DFT results

Q: What does GGA-PBE give for a 2D slab of Bi₂S₃ (bismuth sulphide) (+3.6% biaxial strain in its plane)?
A: The energy difference ΔE with respect to the unstrained lattice is 19.23 meV atom⁻¹ and the mean normal membrane stress (tension positive) is 2.966 N/m.

Task: estimate the GGA-PBEsol result for NaBiS₂ (sodium bismuth disulfide) in I4₁/amd, No. 141 (+1% biaxial strain in the (001) plane).
Answer: conduction-band effective mass 0.15 m_e

Q: What does GFN1-xTB (tight binding) give for ordered Sn₀.₁₂₅Si₀.₈₇₅ in P-4m2, No. 115 (on the lattice of GeSi7)?
A: The K0 is 100 GPa.

Task: estimate the GGA-PBEsol result for PbCl2-type barium dichloride.
Answer: lowest zone-center optical phonon frequency (negative if imaginary) 33.18 cm^-1, average high-frequency dielectric constant 3.386 and directionally averaged long-wavelength refractive index 1.840
Experiment gives BaCl2 (Pnma) a refractive index of 1.736 (α).

Q: What does GGA-PBEsol give for tetragonal barium metatitanate (-1% biaxial strain in the (001) plane)?
A: The unit-cell parameter a is 3.920 Å, the cell parameter along the c axis is 4.091 Å, the volumetric mass density is 6.161 g/cm3, the average nearest-neighbor distance is 2.076 Å, the minimum first-shell distance around Ti is 1.840 Å and the maximum distance from Ti to its first-shell neighbors is 2.251 Å.
In the lab, unstrained BaTiO3 (P4mm) shows a density of 6.04 g/cm³. In the lab, unstrained BaTiO3 (tetragonal, P4mm) shows a = 3.992, c = 4.036 Å (bulk).

Task: estimate the r²SCAN result for VTiGe2Si2 in F222.
Answer: calculated band gap 0.0 eV

Task: estimate the GLLB-SC result for ordered Ge₀.₇₅Si₀.₂₅O₂ in C2/m, No. 12 (-0.8% uniaxial strain along [001]).
Answer: directional harmonic mean hole mass ⟨1/mh*⟩⁻¹ 1.664 m_e

Q: What does GGA-PBEsol give for Ni₃CuAl₄ in R-3m, No. 166 (+1% biaxial strain in the (0001) plane)?
A: The density of states within about 0.2 eV of the Fermi energy is 0.338 states/eV per atom, the energy difference ΔE with respect to the unstrained lattice is 2.703 meV atom⁻¹ and the average of the two in-plane principal stresses (tension taken as positive) is 3.576 GPa.

Q: What does GGA-PBE give for MgSnTa₂O₈ in Amm2, No. 38 (+0.5% biaxial strain in the (010) plane)?
A: The maximum distance from Ta to its first-shell neighbors is 2.151 Å and the strain component in the direction normal to (010) is -0.366 %.

Q: What does GGA-PBEsol give for La3Si2 in P4/mbm?
A: The density of states within about 0.2 eV of the Fermi energy is 1.147 states/eV per atom.

Q: What does LDA give for rock-salt SrTe in Fm-3m (-1.6% biaxial strain in the (001) plane)?
A: The directional harmonic mean hole mass ⟨1/mh*⟩⁻¹ is 0.303 m_e, the energy difference ΔE with respect to the unstrained lattice is 6.325 meV atom⁻¹ and the average of the two in-plane principal stresses (tension taken as positive) is -1.856 GPa.

Task: estimate the GFN1-xTB (tight binding) result for B₄N₃P in Amm2, No. 38.
Answer: K0 287 GPa